Formula  Space group  Theory  Result
InMgCuTe3  Cm, #8  HSE06  theoretical least direct gap 1.41 eV; theoretical band gap with spin-orbit coupling 1.22 eV
Al3PdLa  I4mm, #107  r²SCAN  volume 20.4 Å³/atom